We ran r²SCAN with HSE06 band edges on a Mg vacancy in tetragonal SrMg3TiN4 (space group I41/a) (16f site at (0.02, 0.41, 0.56), most favorable growth conditions for the defect) and found that its formation energy (charge +3, Fermi level at VBM) is 2.16 eV, its formation energy (charge -1, Fermi level at VBM) is 5.75 eV and its formation energy (charge -2, Fermi level at VBM) is 6.84 eV.